1. ZrNb2Ga (Cmcm): DFT-r2SCAN spectral extent of optical hyperbolicity 0.00 eV, mean ε2 over 800–2500 nm (interband only, no Drude term) 48